DFT results

When the Sn(Si) defect in cubic CoSi (cobalt monosilicide) in No. 198 is calculated with RPBE (remark: not checked against measurements), the formation energy relative to that of Sn's most stable site (extreme Co-rich limit, where a native defect costs no energy) is 0.00 eV, the formation energy relative to that of Sn's most stable site (extreme Si-rich limit, where a native defect costs no energy) is 0.00 eV and the formation energy relative to that of Sn's most stable site (chemical potentials midway between their two extremes) is 0.00 eV.
We ran RPBE on Sn on Ni's site in NiSi in Pnma (remark: not checked against measurements) and found that its formation energy relative to that of Sn's most stable site (extreme Ni-rich limit, where a native defect costs no energy) is 3.96 eV, its formation energy relative to that of Sn's most stable site (extreme Si-rich limit, where a native defect costs no energy) is 0.21 eV and its formation energy relative to that of Sn's most stable site (chemical potentials midway between their two extremes) is 2.09 eV.